Calculated properties

formula	space group	case	method	remark	result
LiNbO3	R3c, rhombohedral	cleavage fracture on (10-10) planes, LiNbO3-type structure, a corrugated cut whose sides interlock by 0.24 Å, with O outermost on one side and Li and O on the other	PBEsol on rescaled r2SCAN geometries	not checked against measurements	peak traction (in rigid separation, estimated at r2SCAN's peak opening) 35.4 GPa
LiF	Fm-3m	cleavage on the (111) plane, cut between atomic planes 1.15 Å apart, with Li outermost on one side and F on the other	r2SCAN+rVV10 on r2SCAN geometries	not checked against measurements	peak traction (in rigid separation, estimated at r2SCAN's peak opening) 47.9 GPa
CdS	F-43m	cleavage on the (111) plane, cut between atomic planes 2.54 Å apart, with Cd outermost on one side and S on the other	r2SCAN+rVV10 on r2SCAN geometries	not checked against measurements	peak traction (in rigid separation, estimated at r2SCAN's peak opening) 13.3 GPa
GaAs	F-43m, cubic	cleavage fracture on (111) planes, cut between atomic planes 2.46 Å apart, with Ga outermost on one side and As on the other	r²SCAN	not checked against measurements	peak traction (in rigid separation) 17.0 GPa; opening at the peak traction 0.6 Å
NaCl	Fm-3m, cubic	cleavage fracture on (210) planes, cut between atomic planes 1.25 Å apart, with Na and Cl outermost on both sides	r²SCAN	not checked against measurements; may be a few % off, from the grid	peak traction (in rigid separation) 4.16 GPa; opening at the peak traction 0.6 Å
InAs	F-43m	cleavage on the (100) plane, cut between atomic planes 1.53 Å apart, with In outermost on one side and As on the other	r2SCAN+rVV10 on r2SCAN geometries	not checked against measurements	peak traction (in rigid separation, estimated at r2SCAN's peak opening) 20.0 GPa
PbTe	Fm-3m, cubic	cleavage fracture on (111) planes, cut between atomic planes 1.89 Å apart, with Te outermost on one side and Pb on the other	PBEsol on rescaled r2SCAN geometries	not checked against measurements; may be of another magnetic state	peak traction (in rigid separation, estimated at r2SCAN's peak opening) 9.96 GPa
Ti	P6_3/mmc, hexagonal	cleavage fracture on (11-20) planes, cut between atomic planes 1.47 Å apart	r²SCAN	not checked against measurements; in r2SCAN the structure is unstable, or nearly so, even before it's strained; r2SCAN probably overstates the clean faces' magnetism	peak traction (in rigid separation) 20.9 GPa; opening at the peak traction 0.65 Å